Computed values

With r²SCAN+rVV10//rev-vdW-DF2, we obtain for CH3CH2CH3 on η2-CuAl(001), Al/Cu termination, axes chosen so that b < c < a (remark: the same calculation in rev-vdW-DF2 missed its lab check on binding energies) a G_ads (harmonic), 10 Pa, 200 °C of 0.73 eV, a G_ads (harmonic), 10 Pa, 300 °C of 0.94 eV and a G_ads (harmonic), 10 Pa, 400 °C of 1.14 eV.
Calculations on CH3F on the (100) surface of iridium with optB88-vdW//rev-vdW-DF2 (remark: the same calculation in rev-vdW-DF2 missed its lab check on binding energies) yield a G_ads (harmonic), 10 Pa, 200 °C of 0.70 eV, a G_ads (harmonic), 10 Pa, 300 °C of 0.89 eV and a G_ads (harmonic), 10 Pa, 400 °C of 1.08 eV.
Calculations on adsorbed CH3NH2 on Al/Ru-terminated RuAl(110) with RPBE//rev-vdW-DF2 (remark: the same calculation in rev-vdW-DF2 missed its lab check on binding energies) yield a G_ads (harmonic), 10 Pa, 200 °C of 0.63 eV, a G_ads (harmonic), 10 Pa, 300 °C of 0.87 eV and a G_ads (harmonic), 10 Pa, 400 °C of 1.12 eV.
Calculations on CHCOH adsorbed on Rh(100) with optB88-vdW//rev-vdW-DF2 (remark: the same calculation in rev-vdW-DF2 missed its lab check on binding energies) yield a G_ads (harmonic), 10 Pa, 200 °C of -2.50 eV, a G_ads (harmonic), 10 Pa, 300 °C of -2.22 eV and a G_ads (harmonic), 10 Pa, 400 °C of -1.94 eV.
With RPBE//rev-vdW-DF2, we obtain for adsorbed H2O on Hf/N-terminated HfN(100) (remark: the same calculation in rev-vdW-DF2 missed its lab check on binding energies) a G_ads (harmonic), 10 Pa, 200 °C of 0.70 eV, a G_ads (harmonic), 10 Pa, 300 °C of 0.91 eV and a G_ads (harmonic), 10 Pa, 400 °C of 1.12 eV.
Calculations on Al(N(CH3)2)F2 adsorbed at the Al termination of D0₂₃ ZrAl3(110) with RPBE//rev-vdW-DF2 (remark: the same calculation in rev-vdW-DF2 missed its lab check on binding energies) yield a G_ads (harmonic), 10 Pa, 200 °C of -0.25 eV, a G_ads (harmonic), 10 Pa, 300 °C of 0.03 eV and a G_ads (harmonic), 10 Pa, 400 °C of 0.31 eV.
With optB88-vdW//rev-vdW-DF2, we obtain for Al(iPr-amd)(CH3)2* on NiAl(100), Al termination (iPr-amd: N,N'-diisopropylacetamidinate) (remark: the same calculation in rev-vdW-DF2 missed its lab check on binding energies; some starts fell apart, so it may be short-lived) a G_ads (harmonic), 10 Pa, 200 °C of -0.61 eV, a G_ads (harmonic), 10 Pa, 300 °C of -0.24 eV and a G_ads (harmonic), 10 Pa, 400 °C of 0.12 eV.
With r²SCAN+rVV10//rev-vdW-DF2, we obtain for an Al(C2H5)2Cl adsorbate on γ-phase TiAl(110) with Al termination (remark: the same calculation in rev-vdW-DF2 missed its lab check on binding energies; some starts fell apart, so it may be short-lived; the slab's lower magnetic state isn't used) a G_ads (harmonic), 10 Pa, 200 °C of -0.28 eV, a G_ads (harmonic), 10 Pa, 300 °C of 0.00 eV and a G_ads (harmonic), 10 Pa, 400 °C of 0.28 eV.